Simulation summary

crystal  space group  case  functional  computed bandgap energy [eV]
Ge3Si3C2  Pmm2  uniaxial ε_[001] = -3.6%, ε_⊥ = 0  hybrid DFT (HSE06)  0.44